Computed values

LC-ωPBE-D3(BJ)/SMD//B3LYP-D4 with no outer waters and a literature proton hydration energy predicts that the ligand exchange [As(OH)3] + Cl⁻ + H⁺ ⇌ [AsCl(OH)2] + H2O in water (remark: not checked against measurements, and ωB97M-V/SMD's mean absolute error on binding constants is 8.1 log units) has a log K at 25 °C of 4.6. r2SCAN-D4/SMD//B3LYP-D4 with 12 explicit outer waters predicts that the aqueous equilibrium [Ta(O2)(OH)4(H2O)]⁻ + H2O2 ⇌ [Ta(O2)2(OH)2(H2O)]⁻ + 2 H2O (ligand, in any protonation state: peroxide) (remark: not checked against measurements, and ωB97M-V/SMD's mean absolute error on binding constants is 1.8 log units) has a log K at 25 °C of 6.5. ωB97M-V/SMD//B3LYP-D4 with no outer waters predicts that the aqueous equilibrium [SiO(OH)3]⁻ + C2H5NO2 ⇌ [Si(C2H4NO2)(OH)4]⁻ (ligand, in any protonation state: glycinate) (remark: not checked against measurements, and ωB97M-V/SMD's mean absolute error on binding constants is 8.1 log units) has a log K at 25 °C of -1.0 and a Δ_rG⦵(25 °C) of 5.6 kJ mol⁻¹. PBE0-D3(BJ)/SMD//B3LYP-D4 with 12 explicit outer waters gives the binding of neutral H4SiO4 to [Ti(H3SiO4)(OH)3(H2O)2] in water yielding [TiO(H3SiO4)2(H2O)2] and 2 H2O (ligand, in any protonation state: silicate) (remark: not checked against measurements, and ωB97M-V/SMD's mean absolute error on binding constants is 1.8 log units) a log K at 25 °C of 6.8. ωB97M-V/SMD//B3LYP-D4 with no outer waters gives ligand exchange between [SiO(OH)3]⁻ and C3H6O3 yielding [Si(C3H4O3)(OH)3]⁻ and H2O in aqueous solution (ligand, in any protonation state: L-lactate) (remark: not checked against measurements, and ωB97M-V/SMD's mean absolute error on binding constants is 8.1 log units) a log K at 25 °C of 10.0 and a Δ_rG⦵(25 °C) of -57.2 kJ mol⁻¹. r2SCAN-D4/SMD//B3LYP-D4 with 12 explicit outer waters gives the aqueous equilibrium [TaO(OH)4(H2O)]⁻ + H4SiO4 ⇌ [TaO(H3SiO4)(OH)3(H2O)]⁻ + H2O (ligand, in any protonation state: silicate) (remark: not checked against measurements, and ωB97M-V/SMD's mean absolute error on binding constants is 1.8 log units) a log K at 25 °C of 3.2. LC-ωPBE-D3(BJ)/SMD//B3LYP-D4 with no outer waters predicts that the aqueous equilibrium [VO(O2)(OH)2]⁻ + H2O2 ⇌ [VO(O2)2(H2O)]⁻ + H2O (ligand, in any protonation state: peroxide) (remark: not checked against measurements, and ωB97M-V/SMD's mean absolute error on binding constants is 8.1 log units) has a log K at 25 °C of 5.0. PBE0-D3(BJ)/SMD//B3LYP-D4 with 12 explicit outer waters predicts that the binding of neutral C4H6O6 to [As(OH)3] in water yielding [As(C4H4O6)(OH)] and 2 H2O (ligand, in any protonation state: L-tartrate) (remark: not checked against measurements, and ωB97M-V/SMD's mean absolute error on binding constants is 1.8 log units; a structure keeps a stray imaginary mode) has a log K at 25 °C of 1.6. ωB97M-V/C-PCM//B3LYP-D4 with no outer waters predicts that ligand exchange between [TaF4(OH)2]⁻ and HF yielding [TaF5(OH)]⁻ and H2O in aqueous solution (remark: not checked against measurements, and ωB97M-V/SMD's mean absolute error on binding constants is 8.1 log units) has a log K at 25 °C of 7.9. r2SCAN-D4/SMD//B3LYP-D4 with 12 explicit outer waters gives the binding of neutral C4H6O6 to [Ti(OH)4(H2O)2] in water yielding [Ti(C4H4O6)(OH)2(H2O)2] and 2 H2O (ligand, in any protonation state: L-tartrate) (remark: not checked against measurements, and ωB97M-V/SMD's mean absolute error on binding constants is 1.8 log units) a log K at 25 °C of 10.4. DLPNO-CCSD(T)/CBS//B3LYP-D4 plus ωB97M-V/SMD solvation with no outer waters gives the aqueous equilibrium [Zr(OH)2(H2O)6]²⁺ + NH3 ⇌ [Zr(NH3)(OH)2(H2O)5]²⁺ + H2O (remark: not checked against measurements, and ωB97M-V/SMD's mean absolute error on binding constants is 8.1 log units) a log K at 25 °C of 2.9. ωB97M-V/SMD//B3LYP-D4 with 12 explicit outer waters predicts that the aqueous equilibrium [Hf(OH)6]²⁻ + H3PO4 ⇌ [Hf(HPO4)(OH)4(H2O)]²⁻ + H2O (ligand, in any protonation state: phosphate) (remark: not checked against measurements, and ωB97M-V/SMD's mean absolute error on binding constants is 1.8 log units; a structure keeps a stray imaginary mode) has a log K at 25 °C of 14.1 and a Δ_rG⦵(25 °C) of -80.2 kJ mol⁻¹. ωB97M-V/SMD//B3LYP-D4 with 12 explicit outer waters plus a DLPNO-CCSD(T) correction found without them predicts that the aqueous equilibrium [MoO3(OH)]⁻ + C2H2O4 ⇌ [MoO2(C2O4)(OH)(H2O)]⁻ (ligand, in any protonation state: oxalate) (remark: not checked against measurements, and ωB97M-V/SMD's mean absolute error on binding constants is 1.8 log units) has a log K at 25 °C of 6.1. r2SCAN-D4/SMD//B3LYP-D4 with 12 explicit outer waters gives the substitution of HF for H2O in aqueous [Zr(OH)2(H2O)6]²⁺ to form [ZrF(OH)(H2O)6]²⁺ (remark: not checked against measurements, and ωB97M-V/SMD's mean absolute error on binding constants is 1.8 log units) a log K at 25 °C of 6.3. ωB97M-V/SMD//B3LYP-D4 with 12 explicit outer waters plus a DLPNO-CCSD(T) correction found without them predicts that the complexation reaction [VO(OH)3] + HF ⇌ [VOF(OH)2] + H2O in aqueous medium (remark: not checked against measurements, and ωB97M-V/SMD's mean absolute error on binding constants is 1.8 log units; a large T1 diagnostic; a species often fell apart among outer waters) has a log K at 25 °C of 2.6. PBE0-D3(BJ)/SMD//B3LYP-D4 with no outer waters predicts that ligand exchange between [SiF(OH)4]⁻ and HF yielding [SiF2(OH)3]⁻ and H2O in aqueous solution (remark: not checked against measurements, and ωB97M-V/SMD's mean absolute error on binding constants is 8.1 log units) has a log K at 25 °C of 11.3. DLPNO-CCSD(T)/CBS//B3LYP-D4 plus ωB97M-V/SMD solvation with no outer waters gives the substitution of H4SiO4 for H2O in aqueous [TiO(H2O)5]²⁺ to form [Ti(H3SiO4)(OH)(H2O)4]²⁺ (ligand, in any protonation state: silicate) (remark: not checked against measurements, and ωB97M-V/SMD's mean absolute error on binding constants is 8.1 log units) a log K at 25 °C of -8.6. DLPNO-CCSD(T)/CBS//B3LYP-D4 plus ωB97M-V/SMD solvation with no outer waters predicts that the complexation reaction [Zr(OH)4(H2O)2] + C2H4O3 ⇌ [Zr(C2H2O3)(OH)2(H2O)3] + H2O in aqueous medium (ligand, in any protonation state: glycolate) (remark: not checked against measurements, and ωB97M-V/SMD's mean absolute error on binding constants is 8.1 log units) has a log K at 25 °C of 6.4. ωB97M-V/SMD//B3LYP-D4 with 12 explicit outer waters plus a DLPNO-CCSD(T) correction found without them predicts that ligand exchange between [TaO(OH)4(H2O)]⁻ and HF yielding [TaF(OH)5]⁻ and H2O in aqueous solution (remark: not checked against measurements, and ωB97M-V/SMD's mean absolute error on binding constants is 1.8 log units) has a log K at 25 °C of 3.2. r2SCAN-D4/SMD//B3LYP-D4 with no outer waters predicts that the aqueous equilibrium [Hf(OH)2(H2O)6]²⁺ + H2O2 ⇌ [Hf(HO2)(OH)(H2O)5]²⁺ + 2 H2O (ligand, in any protonation state: peroxide) (remark: not checked against measurements, and ωB97M-V/SMD's mean absolute error on binding constants is 8.1 log units) has a log K at 25 °C of 4.6. ωB97M-V/SMD//B3LYP-D4 with 12 explicit outer waters predicts that the aqueous equilibrium [NbO(OH)4(H2O)]⁻ + C2H2O4 ⇌ [NbO(C2O4)(OH)2(H2O)]⁻ + 2 H2O (ligand, in any protonation state: oxalate) (remark: not checked against measurements, and ωB97M-V/SMD's mean absolute error on binding constants is 1.8 log units) has a log K at 25 °C of 14.0 and a Δ_rG⦵(25 °C) of -79.7 kJ mol⁻¹. r2SCAN-D4/SMD//B3LYP-D4 with no outer waters predicts that ligand exchange between [AsO2(OH)2]⁻ and C4H6O6 yielding [As(C4H3O6)(OH)3]⁻ and H2O in aqueous solution (ligand, in any protonation state: L-tartrate) (remark: not checked against measurements, and ωB97M-V/SMD's mean absolute error on binding constants is 8.1 log units) has a log K at 25 °C of 5.9. r2SCAN-D4/SMD//B3LYP-D4 with 12 explicit outer waters gives the aqueous equilibrium [AsO2(OH)2]⁻ + H4SiO4 ⇌ [AsO2(H3SiO4)(OH)]⁻ + H2O (ligand, in any protonation state: silicate) (remark: not checked against measurements, and ωB97M-V/SMD's mean absolute error on binding constants is 1.8 log units) a log K at 25 °C of -2.9. ωB97M-V/SMD//B3LYP-D4 with no outer waters predicts that the complexation reaction [Zr(OH)4(H2O)2] + C6H8O7 ⇌ [Zr(C6H5O7)(OH)(H2O)4] + H2O in aqueous medium (ligand, in any protonation state: citrate) (remark: not checked against measurements, and ωB97M-V/SMD's mean absolute error on binding constants is 8.1 log units) has a log K at 25 °C of 11.9 and a Δ_rG⦵(25 °C) of -67.9 kJ mol⁻¹.